First-principles data

## diamond cubic elemental silicon [Fd-3m], vanadium interstitial, charge +2, spin 3/2, about Td symmetry, nucleus: Si with 4 Si at 2.35 to 2.36 Å, 5.96 Å from the atom with the most spin, mean of 12 alike
PBEsol on HSE06 geometries results
net spin on the atom (in its Voronoi cell): 0.007 electrons